Simulation summary

When P-3m1 Ti2O(01-11) on Pmc21 AlGaN2(010) [wurtzite (10-10)] is calculated with r2SCAN+rVV10, the minimum distance across the interface d_min is 1.99 Å and the interface dipole Δ is -0.494 eV.

We ran r2SCAN+rVV10 on a film of Au(111) (Fm3̄m) on CaCO₃(101̄1) (R3̄c) and found that its minimum distance across the interface d_min is 2.53 Å and its interface dipole Δ is 0.626 eV.

We ran r2SCAN+rVV10 on a film of SiO₂(001) (I4̄2d) on SnO₂(100) (P4₂/mnm) and found that its interfacial work of separation is 1.33 J m⁻², its minimum distance across the interface d_min is 1.67 Å and its interface dipole Δ is -0.0489 eV.

When Mn2WAl (Fm-3m) is calculated with DFT (r2SCAN), the B0 is 150 GPa.

When the junction between In₀.₂₅Ga₀.₇₅N and Al₀.₇₅Ga₀.₂₅N on a (0001) GaN substrate is calculated with HSE06 + spin-orbit coupling (remark: this method failed a lab check: barrier for holes), the valence band offset Ev(In₀.₂₅Ga₀.₇₅N) − Ev(Al₀.₇₅Ga₀.₂₅N) is 0.690 eV.

When Ag(111) on Sr-ended SrHfO3(101) (orthorhombic perovskite structure) is calculated with r2SCAN+rVV10, the equilibrium interfacial distance d0 is 2.61 Å.

We ran a dielectric-dependent hybrid + spin-orbit coupling on the junction between PbSnO₃ and SrSnO₃ on a (001) BaSnO₃ substrate (remark: this method failed a lab check: barrier for electrons) and found that its conduction band offset Ec(SrSnO₃) − Ec(PbSnO₃) is -0.0582 eV.

When Ca4PtSn3 (P4/mmm) is calculated with DFT-PBEsol, the shear modulus μ is 29 GPa and the tensile modulus is 72 GPa.

We ran r2SCAN+rVV10 on Fm-3m Cu(100) on Pm-3m MgAu(100), fit 3 and found that its interfacial work of separation is 2.67 J m⁻², its minimum distance across the interface d_min is 2.43 Å and its interfacial contact potential is -0.190 eV.

When Zr(101̄0) (P6₃/mmc)/CaO(100) (Fm3̄m) is calculated with r2SCAN+rVV10 with HSE06 band edges (remark: this method failed a lab check: a barrier's change between two metals on one substrate), the Schottky barrier height for electrons is 0.925 eV and the Schottky barrier height for holes is 4.39 eV.

When tetragonal hafnium titanium iron antimonide HfTiFe₂Sb₂ (P4̄m2) is calculated with DFT (r2SCAN), the formation energy per atom is -0.34 eV atom⁻¹.

When a bilayer with In2Se3-tet on top of WSe₂ is calculated with HSE06 with r2SCAN's spin-orbit shift, the calculated Eg(WSe₂) is 1.72 eV and the calculated Eg(In₂Se₃-tet) is 1.50 eV.